Simulation summary

PdAgF4 (space group #12) by HSE (remark: without LO-TO splitting) -> highest-frequency Γ mode without LO–TO splitting 548 cm⁻¹
TlPbBr3 (space group #140) by PET-OMAD-S (machine-learned potential) (remark: without LO-TO splitting) -> highest-frequency Γ mode without LO–TO splitting 160 cm⁻¹
Cu2CaSiS3Se (space group #8) by GGA-PBEsol (remark: without LO-TO splitting) -> highest-frequency Γ mode without LO–TO splitting 509 cm⁻¹
ZnInGeAs3 (space group Cm) by MACE-MPA-0 (machine-learned potential) (remark: without LO-TO splitting) -> highest-frequency Γ mode without LO–TO splitting 243 cm⁻¹
ReCoGe (space group #189) by GGA-PBEsol (remark: without LO-TO splitting) -> highest-frequency Γ mode without LO–TO splitting 339 cm⁻¹
In3PAs2 (space group P-3m1) by PET-OMat-S (machine-learned potential) (remark: without LO-TO splitting) -> highest-frequency Γ mode without LO–TO splitting 171 cm⁻¹
Mg2ZrNi4Ge (space group #123) by GGA-PBEsol (remark: without LO-TO splitting) -> highest-frequency Γ mode without LO–TO splitting 343 cm⁻¹
Ti2Ir5Mn (space group Amm2) by PET-OMat-S (machine-learned potential) (remark: without LO-TO splitting) -> highest-frequency Γ mode without LO–TO splitting 252 cm⁻¹
FeB2 (space group P6/mmm) by PET-OMat-S (machine-learned potential) (remark: without LO-TO splitting) -> highest-frequency Γ mode without LO–TO splitting 826 cm⁻¹
Hf3Pt (space group Pm-3n) by SOGGA (remark: without LO-TO splitting) -> highest-frequency Γ mode without LO–TO splitting 210 cm⁻¹
Ga2TeS (space group P4/mmm) by GGA-PBEsol (remark: without LO-TO splitting) -> highest-frequency Γ mode without LO–TO splitting 199 cm⁻¹
Zn4SSe2Te (space group I-42m) by GGA-PBEsol (remark: without LO-TO splitting) -> highest-frequency Γ mode without LO–TO splitting 296 cm⁻¹